DFT results

baddeleyite-type hafnium oxide, tantalum replacing hafnium paired with scandium replacing hafnium, charge -1, spin 1/2, about C1 symmetry, nucleus: Ta with 7 O at 2.01 to 2.24 Å, part of the defect and with the most spin
functional: DFT-HSE06
remark: transition-metal guests' couplings missed their lab check; much of the isotropic part may be the PAW potential's error; the PAW potential made test molecules' isotropic parts too large; the orbital term is left out, and may be large; the isotropic part lacks core polarization; in a test radical the isotropic part was over 25% off the all-electron value
tantalum-181 hyperfine A-tensor principal value closest to zero: -332 MHz
intermediate-magnitude principal value of the ¹⁸¹Ta hyperfine coupling tensor: -449 MHz
principal ¹⁸¹Ta hyperfine coupling constant (largest in magnitude): -603 MHz